DFT results

hexagonal rhenium (P6_3/mmc, no. 194), interstitial C (C(i)) diffusion, in the fastest direction, within the (001) plane, under 1 bar each of CH4 and H2, as if the solution stayed dilute and no compound formed by RPBE + harmonic transition-state theory on rescaled r2SCAN geometries and vibrations (remark: the same calculation in r2SCAN missed its lab check on diffusivities) => log10 permeability in atoms/(m·s) at 100 °C -21.0, log10 permeability in atoms/(m·s) at 400 °C 0.9